(2×1) Ge(100) dimer surface with OH–dimer–H units, OH consistently on the same side of the row, recoil ejection of H from the surface, one trajectory with 5.664 eV imparted along the outward normal to the topmost atom, H, held to the surface by 1 H-O bond, 1.28 nm² surface cell at 0 K | r²SCAN molecular dynamics | elevation of H relative to its starting height at an elapsed time of 1.72 fs: 0.53 Å | elevation of H relative to its starting height at an elapsed time of 3.96 fs: 1.03 Å | elevation of H relative to its starting height at an elapsed time of 8.47 fs: 1.56 Å | elevation of H relative to its starting height at an elapsed time of 14.99 fs: 2.02 Å | elevation of H relative to its starting height at an elapsed time of 22.67 fs: 2.51 Å